Calculated properties

formula & space group & functional & result \\
\hline
YAl3N4 & Cm & r²SCAN & elastic stiffness C46 -4.3 GPa \\
Y3Ni6Si2 & Im-3m & r²SCAN & elastic stiffness C11 205 GPa; elastic stiffness C12 91.0 GPa; elastic stiffness C44 86.5 GPa \\
Mn$_2$MoSe$_4$ & P1, No. 1 & r²SCAN & elastic stiffness C11 84.1 GPa; elastic stiffness C12 9.7 GPa; elastic stiffness C13 5.5 GPa; elastic stiffness C22 79.3 GPa; elastic stiffness C23 9.2 GPa; elastic stiffness C33 76.1 GPa \\
Hf$_2$CTe & R3m, No. 160 & r²SCAN & elastic stiffness C11 283 GPa; elastic stiffness C12 70.4 GPa; elastic stiffness C13 86.3 GPa; elastic stiffness C33 304 GPa; elastic stiffness C44 114 GPa; elastic stiffness C14 -4.5 GPa \\
YScCu$_4$ & Immm, No. 71 & r²SCAN & elastic stiffness C44 17.9 GPa; elastic stiffness C55 24.2 GPa; elastic stiffness C66 22.3 GPa \\
NdPdTl & P$\bar{6}$2m, No. 189 & r²SCAN & elastic stiffness C11 122 GPa; elastic stiffness C12 70.3 GPa; elastic stiffness C13 72.5 GPa; elastic stiffness C33 101 GPa; elastic stiffness C44 37.1 GPa \\
BaGaAlTe$_4$ & P4/nbm, No. 125 & r²SCAN+rVV10 & elastic stiffness C11 40.1 GPa; elastic stiffness C12 16.7 GPa; elastic stiffness C13 15.5 GPa; elastic stiffness C33 64.4 GPa; elastic stiffness C44 16.0 GPa; elastic stiffness C66 14.6 GPa \\
C10H11CdNO8 & P-1 & r²SCAN+rVV10 & elastic stiffness C11 24.3 GPa; elastic stiffness C12 22.1 GPa; elastic stiffness C13 24.6 GPa; elastic stiffness C22 58.7 GPa; elastic stiffness C23 22.2 GPa; elastic stiffness C33 44.4 GPa \\
ZrAu$_2$Zn$_6$ & C2/m, No. 12 & r²SCAN & elastic stiffness C11 190 GPa; elastic stiffness C12 88.1 GPa; elastic stiffness C13 84.5 GPa; elastic stiffness C22 141 GPa; elastic stiffness C23 63.4 GPa; elastic stiffness C33 136 GPa \\
TiPd$_4$Al & C2/m, No. 12 & r²SCAN & elastic stiffness C44 74.4 GPa; elastic stiffness C55 54.5 GPa; elastic stiffness C66 81.4 GPa; elastic stiffness C15 -29.6 GPa; elastic stiffness C25 -7.9 GPa; elastic stiffness C35 27.6 GPa \\
C$_{10}$H$_{16}$CoO$_{10}$ & P$\bar{1}$, No. 2 & r²SCAN+U+rVV10 & elastic stiffness C44 8.4 GPa; elastic stiffness C55 27.0 GPa; elastic stiffness C66 11.5 GPa; elastic stiffness C14 6.4 GPa; elastic stiffness C15 20.8 GPa; elastic stiffness C16 8.3 GPa \\
Ag$_6$AlSb & P4/mmm, No. 123 & r²SCAN & elastic stiffness C11 123 GPa; elastic stiffness C12 88.6 GPa; elastic stiffness C13 80.5 GPa; elastic stiffness C33 119 GPa; elastic stiffness C44 29.8 GPa; elastic stiffness C66 42.1 GPa \\
InCrSbF$_6$ & P1, No. 1 & r²SCAN+U+rVV10 & elastic stiffness C11 23.2 GPa; elastic stiffness C12 15.2 GPa; elastic stiffness C13 14.8 GPa; elastic stiffness C22 51.6 GPa; elastic stiffness C23 25.6 GPa; elastic stiffness C33 43.5 GPa \\
Zr2Zn2GaAl & P-6m2 & r²SCAN & elastic stiffness C11 236 GPa; elastic stiffness C12 56.3 GPa; elastic stiffness C13 78.1 GPa; elastic stiffness C33 175 GPa; elastic stiffness C44 104 GPa \\
Sc$_4$AsSe$_3$ & Cmmm, No. 65 & r²SCAN & elastic stiffness C44 35.7 GPa; elastic stiffness C55 84.4 GPa; elastic stiffness C66 35.7 GPa \\
VCr$_4$Al & P4/mmm, No. 123 & r²SCAN & elastic stiffness C11 242 GPa; elastic stiffness C12 65.8 GPa; elastic stiffness C13 48.4 GPa; elastic stiffness C33 229 GPa; elastic stiffness C44 97.2 GPa; elastic stiffness C66 97.3 GPa \\
C$_{10}$H$_{12}$Cl$_2$N$_2$Si & C2/c, No. 15 & r²SCAN+rVV10 & elastic stiffness C46 0.4 GPa \\
La$_3$CoSn & P$\bar{1}$, No. 2 & r²SCAN & elastic stiffness C45 -1.9 GPa; elastic stiffness C46 1.0 GPa; elastic stiffness C56 1.6 GPa \\
palladium diphosphide (PdP$_2$) & C2/c, No. 15 & r²SCAN & elastic stiffness C46 -23.7 GPa \\
Sc$_3$SiSe$_2$ & C2/c, No. 15 & r²SCAN & elastic stiffness C44 70.1 GPa; elastic stiffness C55 67.9 GPa; elastic stiffness C66 56.9 GPa; elastic stiffness C15 -12.1 GPa; elastic stiffness C25 17.5 GPa; elastic stiffness C35 2.7 GPa \\
lanthanum metaborate (LaB$_3$O$_6$) & C2/c, No. 15 & r²SCAN & elastic stiffness C46 47.2 GPa \\
La$_6$N$_5$S & C2/m, No. 12 & r²SCAN & elastic stiffness C11 199 GPa; elastic stiffness C12 77.0 GPa; elastic stiffness C13 79.9 GPa; elastic stiffness C22 196 GPa; elastic stiffness C23 75.3 GPa; elastic stiffness C33 201 GPa \\
C26H19N3O6 & C2 & r²SCAN+rVV10 & elastic stiffness C44 2.8 GPa; elastic stiffness C55 4.9 GPa; elastic stiffness C66 3.9 GPa; elastic stiffness C15 5.6 GPa; elastic stiffness C25 1.2 GPa; elastic stiffness C35 0.7 GPa \\
Ti$_6$IrPt & Pm$\bar{3}$, No. 200 & r²SCAN & elastic stiffness C11 278 GPa; elastic stiffness C12 117 GPa; elastic stiffness C44 47.2 GPa \\
Sr$_2$PdSi & R3m, No. 160 & r²SCAN+rVV10 & elastic stiffness C11 65.1 GPa; elastic stiffness C12 26.3 GPa; elastic stiffness C13 8.1 GPa; elastic stiffness C33 36.1 GPa; elastic stiffness C44 3.7 GPa; elastic stiffness C14 1.7 GPa \\
ordered MgRh$_2$Sn$_{0.5}$Ge$_{0.5}$ & P4/mmm, No. 123 & r²SCAN & elastic stiffness C11 274 GPa; elastic stiffness C12 88.3 GPa; elastic stiffness C13 161 GPa; elastic stiffness C33 196 GPa; elastic stiffness C44 90.7 GPa; elastic stiffness C66 57.8 GPa \\
ordered LaMg$_{0.25}$Zn$_{0.75}$ & Pmmm, No. 47 & r²SCAN & elastic stiffness C11 64.8 GPa; elastic stiffness C12 34.5 GPa; elastic stiffness C13 35.7 GPa; elastic stiffness C22 83.7 GPa; elastic stiffness C23 13.2 GPa; elastic stiffness C33 85.3 GPa \\
YScRuAg & P4mm, No. 99 & r²SCAN & elastic stiffness C11 180 GPa; elastic stiffness C12 55.4 GPa; elastic stiffness C13 68.7 GPa; elastic stiffness C33 121 GPa; elastic stiffness C44 39.7 GPa; elastic stiffness C66 29.6 GPa \\
Ta$_5$B$_6$ & Cmmm, No. 65 & r²SCAN & elastic stiffness C11 594 GPa; elastic stiffness C12 145 GPa; elastic stiffness C13 193 GPa; elastic stiffness C22 611 GPa; elastic stiffness C23 174 GPa; elastic stiffness C33 528 GPa \\
Hf$_2$CuGa$_3$ & Cm, No. 8 & r²SCAN & elastic stiffness C46 -5.4 GPa \\
CuZrTiO$_5$ & P2$_1$2$_1$2$_1$, No. 19 & r²SCAN & elastic stiffness C44 41.7 GPa; elastic stiffness C55 63.8 GPa; elastic stiffness C66 100 GPa \\
IrSiS & P2$_1$, No. 4 & r²SCAN & elastic stiffness C44 94.8 GPa; elastic stiffness C55 101 GPa; elastic stiffness C66 108 GPa; elastic stiffness C15 21.2 GPa; elastic stiffness C25 -19.6 GPa; elastic stiffness C35 -24.2 GPa \\